Calculated properties

According to r2SCAN, CoSbS in P3m1 has a heat of formation of -0.12 eV atom⁻¹.
At the PBE level, A15 Nb3Ge shows a heat of formation of -0.29 eV atom⁻¹.
At the r2SCAN level, WBaNa2O5 in No. 40 shows a heat of formation of -2.46 eV atom⁻¹.
At the r2SCAN+rVV10 level, LaSI in No. 166 shows a heat of formation of -2.21 eV atom⁻¹.